crystal & space group & system & theory & remark & result \\
\hline
clean α-Al$_2$O$_3$(0001) & - & W atom (bonded to O and 4 Cl, and to O of the surface) of intact adsorbed WOCl4, adsorbed at an areal density of 0.73/nm² & HSE06 ΔSCF on r2SCAN+rVV10 geometries & its lab check passed, but had no case like this; partly dissociated, with a bond stretched by over 18%; its calibration, in a metal, may not carry over; at best metastable, as a reacted form is lower; a bond of the surface opens; less sure, as electrons probably drifted into a level that the hole pulls down; functionals disagree widely; less sure for a transition metal in a compound & W 4f7/2 binding energy (referenced to the vacuum level of the adsorbate-free surface, calibrated to one measured line) 41.77 eV \\
thermal ALD of TiSi on TiSi(210) with Si termination (lattice axes b < c < a), Ti(N(CH$_3$)$_2$)4 then SiH$_2$I$_2$ & - & doses: 10 Pa for 2 s then 100 Pa for 10 s, with 5 s purges & a mean-field microkinetic model on r2SCAN+rVV10//rev-vdW-DF2 (worse than guessing on published processes) & this model missed its lab check; growth from the precursor alone may be false; the model has no sink for the precursor's carbon, so any that stays limits growth; some by-products' volatility is assumed; saturation is unsure, as dense layers rebuild the surface; no growth of TiSi, with solid SiC favoured; that may be false, as this functional puts deposition too far uphill & net Si deposition per ALD cycle at 100 °C 0.00 atoms/nm²; net Ti deposition per ALD cycle at 100 °C 0.00 atoms/nm² \\
α-cristobalite SiO$_2$(101) with 4.9 single Si-OH groups per nm² & - & reaction O-H* + VCp2 → O-V(C5H5)* + CpH (first ligand exchange), 1.63 nm² supercell & r2SCAN+rVV10 & a second program differs on some of this step's energies & change in zero-point energy from the separated reactants to the separated products -0.05 eV \\
MgZnO2 (Pmc21) with Nb on 12.5% of the Mg sites (2.6×10²¹ cm⁻³) & - & ordered alloy, periodic array of neutral dopants, at the undoped r2SCAN lattice, no spin-orbit coupling & r²SCAN & the same calculation in HSE06 missed its lab check & theoretical bandgap shift upon doping, measured between the host-like band edges 0.019 eV \\
Ga1 In1 O4 Zn1 & P2/m, no. 10 & vacancy-Sn pair (VGa–SnGa), cation-ordered structure, total magnetic moment 2 μB for q = 0 and 1 μB for q = -1 & DD-r2SCAN & one charge is never the lowest (negative U); the spin is unsure & E(0/-1) - E$_{VBM}$ 1.74 eV; E$_{CBM}$ - E(0/-1) 2.34 eV \\
isolated Hf adatom at the B-type step (triangular microfacet) on Ru(0001) & - & - & r2SCAN+rVV10 & this method missed its lab check on barriers; the slab's magnetism may be an artefact & step-edge diffusion barrier (hopping along the step's foot) 0.390 eV; Ehrlich-Schwoebel (ES) barrier, hopping mechanism, as descent saddle minus terrace saddle 0.978 eV \\
the gas-phase reaction CH2CHNCCH2 → CH2CNH + C2H2 & - & - & transition-state theory on PBE0-D3(BJ) with Lindemann falloff & the same calculation in ωB97M-V missed its lab check on main-group rates & base-10 logarithm of the reaction rate constant in s⁻¹ at 300 °C in N$_2$ at 100 Pa -18.4 \\
N adatom on clean rutile GeO$_2$(110) & - & areal density of adsorbates: 0.93 nm⁻² & ωB97M-V//r2SCAN+rVV10 & not checked against measurements; depends on the slab's thickness & ΔE$_{ads}$ (negative means binding) -0.89 eV; adsorption energy E$_{ads}$, with ½ E(N$_2$) as the adsorbate reference 4.11 eV \\